DFT results

K₄CrPu₃S₈ (R3̄m) | r2SCAN+rVV10 | site moments (Cr) 3.10 μB | site moments (Pu) 4.69 μB
CoSb₂O₃Cl₂ (P1̄) | r2SCAN+U+rVV10 | mean Bader basin volume (Co) 10.0 Å³ | mean Bader basin volume (Sb) 21.5 Å³ | mean Bader basin volume (O) 13.0 Å³ | mean Bader basin volume (Cl) 29.0 Å³
ThMgHg (P6̄2m) | r2SCAN | volume 25.7 Å³/atom
BaRh5As2 (Immm) | r2SCAN | quadrupole coupling size (As) 73.0 MHz | highest NQR line (As) 36.8 MHz
CuOsCl6 (C2/m) | r2SCAN+rVV10 | electron mass (along c) 1.1 m_e | electron mass (along b) 15 m_e
Mg₄Ru₅P₂ (Pbam) | r2SCAN | unscreened plasma energy of free electrons 3.69 eV | least unscreened plasma energy over polarisations 2.30 eV | lowest plasmon 20.28 eV | sunlight absorbed by an opaque piece 50 % | daylight through a 10 nm film 32 % | width of hyperbolic range 0.00 eV
CeIrAl (Pnma) | r2SCAN | bulk modulus 118 GPa
Na₂Po₅ (C2/m) | r2SCAN+rVV10 | colour CIELAB (L*) 80 | colour CIELAB (a*) 1 | colour CIELAB (b*) 1 | colour CIELAB (C*) 1
InSb₃(PO₄)₆ (Pc) | r2SCAN | electrons per atom (filled shells, In 5s) 0.5 | band centre from the valence band top (filled shells, In 5s) -6.26 eV | electrons per atom (filled shells, In 5p) 0.7 | band centre from the valence band top (filled shells, In 5p) -4.45 eV | electrons per atom (filled shells, Sb 5s) 0.6 | band centre from the valence band top (filled shells, Sb 5s) -10.27 eV
LaBiSe (P4/nmm) | r2SCAN+rVV10 | quadrupole coupling size (Bi) 939 MHz | highest NQR line (Bi) 156 MHz | field gradient Vzz (Se) -6.17 ×10²¹ V/m² | field gradient's asymmetry (Se) 0.00
MoMnRuAl (F4̄3m) | r2SCAN | colour CIELAB (L*) 79 | colour CIELAB (a*) 4 | colour CIELAB (b*) -1 | colour CIELAB (C*) 4
Fe₂PtAu (P4/mmm) | r2SCAN | colour CIELAB (L*) 82 | colour CIELAB (a*) 1 | colour CIELAB (b*) 7 | colour CIELAB (C*) 7
Ca₂InSn₅ (Pbam) | r2SCAN | field gradient Vzz (Ca) 0.14 ×10²¹ V/m² | field gradient's asymmetry (Ca) 0.75 | quadrupole coupling size (Ca) 0.135 MHz | highest NQR line (Ca) 0.027 MHz | field gradient Vzz (In) 4.56 ×10²¹ V/m² | field gradient's asymmetry (In) 0.01
GeTeSe (C2/m) | r2SCAN+rVV10 | field gradient Vzz (Ge) 1.15 ×10²¹ V/m² | field gradient's asymmetry (Ge) 0.64 | quadrupole coupling size (Ge) 5.46 MHz | highest NQR line (Ge) 0.879 MHz | field gradient Vzz (Te) -53.6 ×10²¹ V/m² | field gradient's asymmetry (Te) 0.36
Rb₃UNp₃Se₈ (R3̄m) | r2SCAN+rVV10 shifted to the HSE06 gap | refractive index at 589 nm (across c) 2.82 | refractive index at 589 nm (along c) 2.17
BaNbF₇ (P2₁/m) | r2SCAN | mean Bader charge (Ba) 1.79 e | mean Bader charge (Nb) 3.16 e | mean Bader charge (F) -0.71 e
Zn₁₆Al₁₃ (I4̄3m) | r2SCAN | absorption of a small sphere in water (400 to 700 nm) 3.1 μm²/μm³ | absorption of a small sphere in water (700 to 1350 nm) 1.0 μm²/μm³
Na₃MnRh₃O₈ (R3̄m) | r2SCAN+U | net magnetic moment 0.00 μB/atom
AgInZrS₄ (Imma) | r2SCAN | electron density of states mass 0.43 m_e | effective density of conduction states at 300 K 7.1e+18 per cm³ | distance to the next conduction band 0.32 eV | hole mass 0.92 m_e | hole density of states mass 1.4 m_e | effective density of valence states at 300 K 4.2e+19 per cm³
Ru₂MnAl (P4/mmm) | r2SCAN | mean Bader charge (Ru) -1.37 e | mean Bader charge (Mn) 0.71 e | mean Bader charge (Al) 2.03 e
NaEu(SO₄)₂ (P2₁/m) | r2SCAN | mean electron effective mass 26.00 m_e
Y₂IrPdGa₄ (Amm2) | r2SCAN | elastic constant (C44) 36.8 GPa | elastic constant (C55) 59.4 GPa | elastic constant (C66) 81.7 GPa
Co₃(PO₄)₄ (P2₁/c) | r2SCAN+U | electrons per atom (filled shells, Co 3d) 6.7 | band centre from the valence band top (filled shells, Co 3d) -4.76 eV | electrons per atom (filled shells, P 3p) 1.0 | band centre from the valence band top (filled shells, P 3p) -4.96 eV | electrons per atom (filled shells, O 2p) 4.9 | band centre from the valence band top (filled shells, O 2p) -2.93 eV
La₂CoC₄ (Ibam) | r2SCAN | nearest neighbours (C–C) 1.34 Å | nearest neighbours (Co–C) 1.98 Å | nearest neighbours (La–C) 2.59 Å